Simulation summary

crystal; system; method; remark; ¹¹⁵In C_Q [MHz]; EFG tensor asymmetry
amorphous oxide with a metal composition of In:Ga:Zn = 2:1:3; "In atom (bonded to 5 O and 1 H; to 6 O without the defect; 2.06 Å from the defect) at an O vacancy holding two H (charge 0; as two H on metals; the missing O was bonded to 4 In; nearest metals In at 2.2 Å, In at 2.3 Å, In at 2.4 Å, In at 2.8 Å and Zn at 3.0 Å)"; r²SCAN; "such values missed their lab check, which had only other elements; a learned potential made the glass"; -238; 0.58